DFT results

formula  symmetry  system  functional  result
ordered Sn₀.₂₅Si₀.₇₅C  P3m1, trigonal  -  GFN1-xTB (tight binding)  softest optical mode frequency at q = 0 (negative if unstable) 97.67 cm⁻¹
HfSi (hafnium monosilicide)  Cmmm, orthorhombic  -  PBE  softest optical mode frequency at q = 0 (negative if unstable) 98.56 cm⁻¹
YAl₅N₆  R32, rhombohedral  -  PBE  softest optical mode frequency at q = 0 (negative if unstable) -217.4 cm⁻¹; average ε∞ 5.396; n_avg (long-wavelength limit, mean over directions) 2.323; birefringence Δn (ne − no) 0.164
ScYN₂  P4/mmm, tetragonal  -  PBE  softest optical mode frequency at q = 0 (negative if unstable) -162.9 cm⁻¹
cubic lanthanum aluminate  -  under biaxial strain of +1% in the (001) plane  PET-MAD-S 1.6 (machine-learned potential)  softest optical mode frequency at q = 0 (negative if unstable) 141.2 cm⁻¹
Ga₂AsBi  P3m1, trigonal  -  MACE-MPA-0 (machine-learned potential)  softest optical mode frequency at q = 0 (negative if unstable) 39.28 cm⁻¹
Mg2Bi  I4/mmm  -  LDA  softest optical mode frequency at q = 0 (negative if unstable) 59.32 cm⁻¹
CrW₂CN₂  Amm2, orthorhombic  -  PET-OMat-S (machine-learned potential)  softest optical mode frequency at q = 0 (negative if unstable) 76.24 cm⁻¹